Calculated properties

Compound & System & Theory & Length of the new Ge-O bond in the product [Å] \\
\hline
hydroxylated α-Al2O3(0001), with 15.3 bridging OH per nm² & reaction O-H* + Ge(NMe2)4 → O-Ge(NMe2)3* + HNMe2 (first ligand exchange), lateral cell size 1.37 nm² & r2SCAN+rVV10 & 1.77 \\